Simulation summary

When an S atom (bonded to 3 O and C) of gaseous methanesulfonic acid (MeSO3H) (one molecule in free space) is calculated with r²SCAN+rVV10, the S-O bond length (min) is 1.42 angstrom, the longest S-O bond distance is 1.61 angstrom and the length of the S–C bond is 1.77 angstrom.
When an S atom (bonded to 2 O, and to 2 Ir of the surface) of intact adsorbed SO2 on bare Ir(111) (coverage 0.98 per nm²) is calculated with r²SCAN+rVV10, the S-O bond length (min) is 1.44 angstrom, the longest S-O bond distance is 1.54 angstrom, the S(adsorbate)-Ir(surface) bond distance is 2.27 angstrom and the vertical position with respect to the top non-H surface atom prior to adsorption is 1.9 angstrom.
We ran r²SCAN+rVV10 on an S atom (in CH3O3S; bonded to 3 O and C) of reacted MeSO3H (split into CH3O3S (on Hf) and H (on O)) on amorphous HfO2 surface at a coverage of 6.7 OH per nm² (surface coverage 0.84 nm⁻²) (remark: one small patch, and a learned potential made the glass; other products may be lower) and found that its S-O bond length (min) is 1.45 angstrom, its longest S-O bond distance is 1.49 angstrom, its length of the S–C bond is 1.77 angstrom and its vertical position with respect to the top non-H surface atom prior to adsorption is -0.9 angstrom.
When an S atom (in a molecule with no bond to the surface; bonded to 3 O and C) of intact adsorbed MeSO3H on hydroxylated α-cristobalite SiO2(101) (single silanols, 4.9 OH/nm²) (surface coverage 0.61 nm⁻²) is calculated with r²SCAN+rVV10, the S-O bond length (min) is 1.42 angstrom, the longest S-O bond distance is 1.56 angstrom, the length of the S–C bond is 1.77 angstrom and the vertical position with respect to the top non-H surface atom prior to adsorption is 2.2 angstrom.
When an S atom (in CH3O3S; bonded to 3 O and C) of reacted MeSO3H (split into CH3O3S (on Mo) and H (on O)) on Mo(110)-(2×1) with 0.5 ML of O in threefold hollow sites (surface coverage 0.89 nm⁻²) is calculated with r²SCAN+rVV10 (remark: other products may be lower), the S-O bond length (min) is 1.44 angstrom, the longest S-O bond distance is 1.52 angstrom, the length of the S–C bond is 1.75 angstrom and the vertical position with respect to the top non-H surface atom prior to adsorption is 1.7 angstrom.